Calculated properties

## N on O's site near the interface of amorphous Al2O3 on ZnO(11-20), depth in ZnO = 2.3 Å, relative to interface 1
r²SCAN results
remark: one site in one model; one charge is only metastable; the same calculation in HSE06 missed its lab check
transition level above valence band of ZnO (+3/+2): -0.28 eV
transition level above valence band of ZnO (+1/0): -0.10 eV